DFT results

VMo2NbO8 [Pmmm, #47] by GGA-PBEsol (remark: doubtful) => E_form -2.2 eV atom⁻¹
BaCu2As2 [I4/mmm, #139] by PET-MAD-S 1.6 (machine-learned potential) => E_form -0.6 eV atom⁻¹